Formula; System; Theory; Result
zinc blende InP; C atom occupying an In lattice site (CIn), uncharged, unpaired electrons: 1, C shifted off its ideal site; PBEsol; "interatomic distance from C to each of its 3 nearest P among the neighbours of C and of its original site 1.85 Å; C–P stretching force constant for the 3 nearest P atoms among the neighbors of C and of its initial site 8.8 eV/Å²; C–P distance (4th nearest P among the neighbors of C and of its original site) 3.05 Å; longitudinal spring constant between carbon and its 4th nearest phosphorus atom among the neighbors of its relaxed and initial positions 0.0 eV/Å²"
zinc blende GaP; C atom occupying a Ga lattice site (CGa), net charge +1 e; HSE06; "distance between C and its 4 nearest P neighbours 1.99 Å; longitudinal force constant Φ_L(C–P) for the 4 P atoms nearest to C 4.8 eV/Å²"